{"formula": "Cs2TeO3", "sg": "P321", "xc": "r2SCAN meta-GGA", "heat of formation [eV per atom]": -1.6}
{"formula": "Sc3NiAl3Ge2", "sg": "P-62m, No. 189", "xc": "r2SCAN meta-GGA", "heat of formation [eV per atom]": -0.8}
{"formula": "BaGeTeO6", "sg": "P312, No. 149", "xc": "r2SCAN+rVV10", "heat of formation [eV per atom]": -2.0}
{"formula": "Sc2SbTe", "sg": "R-3m, No. 166", "xc": "r2SCAN meta-GGA", "heat of formation [eV per atom]": -1.2}
{"formula": "Ti4V3", "sg": "R-3m", "xc": "r2SCAN meta-GGA", "heat of formation [eV per atom]": 0.0}
{"formula": "Ba5As3O", "sg": "I4/mcm, No. 140", "xc": "r2SCAN meta-GGA", "heat of formation [eV per atom]": -1.6}
{"formula": "Sr2SiO3Cl2", "sg": "I4/m, No. 87", "xc": "r2SCAN meta-GGA", "heat of formation [eV per atom]": -3.1}
{"formula": "CuAl2AsSe2", "sg": "I-4m2, No. 119", "xc": "r2SCAN+rVV10", "heat of formation [eV per atom]": -0.7}
{"formula": "La2MgIn8", "sg": "P4/mmm, No. 123", "xc": "r2SCAN meta-GGA", "heat of formation [eV per atom]": -0.4}
{"formula": "As3Se2", "sg": "R-3m, No. 166", "xc": "r2SCAN+rVV10", "heat of formation [eV per atom]": 0.0}
{"formula": "NaAg3O2", "sg": "Ibam, No. 72", "xc": "HSE06 hybrid DFT", "heat of formation [eV per atom]": -0.4}
{"formula": "ordered MoTe0.5Se1.5", "sg": "P3m1, No. 156", "xc": "HSE06+D3", "heat of formation [eV per atom]": -0.6}
{"formula": "SrCrO4 (strontium chromate(VI))", "sg": "P21/c, No. 14", "xc": "r2SCAN meta-GGA", "heat of formation [eV per atom]": -2.6, "experiment": "formation enthalpy = -1435 kJ/mol (monoclinic)"}
{"formula": "orthorhombic InS", "sg": "Pnnm", "xc": "r2SCAN+U+rVV10", "heat of formation [eV per atom]": -0.7, "experiment": "formation enthalpy = -138.1 kJ/mol (298.15 K)"}
{"formula": "Ba2MgIn3", "sg": "Cm", "xc": "r2SCAN+rVV10", "heat of formation [eV per atom]": -0.5}
{"formula": "HfNb2C3", "sg": "P-3m1, No. 164", "xc": "r2SCAN meta-GGA", "heat of formation [eV per atom]": -0.8}